First-principles data

GGA-PBEsol gives a (1 0 0) slab of As1 Cu2 Sb1 Sr1 [No. 129] (6.6 Å thick layer) an E_surf of 0.77 J m⁻².
r²SCAN gives a (1 1 0) slab of Pd5 Sn1 [No. 67] (9.1 Å thick layer) an E_surf of 1.34 J m⁻².
r2SCAN+D3(BJ)-ATM predicts that a (0 1 0) slab of Al1 N2 Y1 [No. 33] (14.0 Å thick layer) has an E_surf of 1.72 J m⁻².
r²SCAN gives the (10-10) surface of Mg2ScPd2 [P-3m1] (11.7 Å film) an E_surf of 1.28 J m⁻².
GGA-PBEsol predicts that a (0 1 0) slab of N5 O1 Zr6 [No. 12] (14.5 Å thick layer) has an E_surf of 3.19 J m⁻².
r²SCAN predicts that a (0 1 0) slab of Al1 Ga1 S3 [No. 62] (5.3 Å thick layer) has an E_surf of 0.52 J m⁻².
OFR2 gives a (1 0 0) slab of Ca2 Mg1 Ni2 [No. 71] (8.3 Å thick layer) (remark: doubtful: it includes the strain energy of another functional's geometry) an E_surf of 0.99 J m⁻².
HSE predicts that a (1 0 0) slab of In1 Mg5 [No. 38] (4.8 Å thick layer) (remark: doubtful: it includes the strain energy of another functional's geometry) has an E_surf of 0.75 J m⁻².
GGA-PBEsol predicts that a (1 0 0) slab of Hf2 O1 Zr1 [No. 52] (8.3 Å thick layer) has an E_surf of 2.56 J m⁻².
HSE gives a (10-10) slab of Mo3 Sb2 V3 [No. 155] (6.1 Å thick layer) (remark: doubtful: it includes the strain energy of another functional's geometry) an E_surf of 2.20 J m⁻².
PET-OMat-S (machine-learned potential) predicts that a (0 1 0) slab of ordered Rb0.4Na0.6Br [No. 12] (6.7 Å thick layer) has an E_surf of 0.21 J m⁻².
r²SCAN predicts that a (0 1 0) slab of monoclinic Ba2BiSbO6 (9.0 Å thick layer) has an E_surf of 1.01 J m⁻².
GGA-PBEsol predicts that a (1 0 0) slab of Ga1 Mg1 N1 O1 [No. 29] (5.6 Å thick layer) has an E_surf of 1.50 J m⁻².
GGA-PBEsol predicts that a (11-20) slab of Cs1 Eu1 S2 [No. 166] (8.3 Å thick layer) has an E_surf of 0.53 J m⁻².
BEEF-vdW gives a (1 0 0) slab of Fe2 S2 Tl1 [No. 139] (3.6 Å thick layer) (remark: doubtful: it includes the strain energy of another functional's geometry) an E_surf of 0.79 J m⁻².
PET-OMAD-S (machine-learned potential) gives a (1 0 0) slab of Mo1 Ta3 [No. 51] (9.2 Å thick layer) an E_surf of 2.71 J m⁻².
SevenNet-0 (machine-learned potential) predicts that the (001) surface of Hf6CuZn5 [Immm] (6.9 Å film) has an E_surf of 1.63 J m⁻².
CHGNet 0.3.0 (machine-learned potential) predicts that a (10-10) slab of ordered MgSe0.5Te0.5 [No. 166] (10.4 Å thick layer) has an E_surf of 0.40 J m⁻².
PET-OMat-S (machine-learned potential) predicts that a (0 0 1) slab of Ge1 Hf1 Nb2 [No. 63] (4.1 Å thick layer) has an E_surf of 2.03 J m⁻².
CHGNet 0.3.0 (machine-learned potential) gives the (001) surface of CuCo2As2O8 [P-1] (6.2 Å film) an E_surf of 0.18 J m⁻².
r2SCAN+rVV10 predicts that a (1 0 0) slab of Ge1 Ir1 Mg1 [No. 129] (12.2 Å thick layer) (remark: doubtful: it includes the strain energy of another functional's geometry) has an E_surf of 1.58 J m⁻².
r²SCAN gives a (1 1 0) slab of Ge2 Nb1 Ru3 [No. 123] (10.6 Å thick layer) an E_surf of 1.60 J m⁻².
HSE gives a (10-10) slab of Fe6 Ge2 Si1 [No. 189] (5.6 Å thick layer) (remark: doubtful: it includes the strain energy of another functional's geometry) an E_surf of 1.30 J m⁻².
r2SCAN+D3(BJ) gives a (0 1 0) slab of Ga2 Pd1 Y1 [No. 63] (10.0 Å thick layer) an E_surf of 1.49 J m⁻².
PET-MAD-S 1.6 (machine-learned potential) gives a (11-20) slab of F6 Hf1 Rb2 [No. 164] (6.1 Å thick layer) an E_surf of 0.37 J m⁻².
GGA-PBEsol predicts that a (1 0 0) slab of As2 Ni1 Sr1 Ti1 [No. 119] (3.9 Å thick layer) has an E_surf of 1.12 J m⁻².
PET-MAD-S 1.6 (machine-learned potential) gives the (11-20) surface of BaPdAs [P-6m2] (6.5 Å film) an E_surf of 0.84 J m⁻².
GGA-PBEsol gives a (1 0 0) slab of Cu2 Ga1 Ni3 [No. 65] (3.7 Å thick layer) an E_surf of 2.11 J m⁻².
GGA-PBEsol gives a (1 1 0) slab of Fe1 Ir1 Ti2 [No. 123] (4.2 Å thick layer) an E_surf of 2.32 J m⁻².
r2SCAN+SOC predicts that a (1 0 0) slab of Ag2 Au6 Zn3 [No. 12] (4.6 Å thick layer) (remark: doubtful: it includes the strain energy of another functional's geometry) has an E_surf of 1.04 J m⁻².
HSE gives the (11-20) surface of AuCoO2 [R-3m] (12.9 Å film) (remark: doubtful: it includes the strain energy of another functional's geometry) an E_surf of 1.12 J m⁻².
PBEsol+D3(BJ) gives a (11-20) slab of ordered ZnS0.25Se0.75 [No. 156] (5.9 Å thick layer) (remark: doubtful: it includes the strain energy of another functional's geometry) an E_surf of 0.71 J m⁻².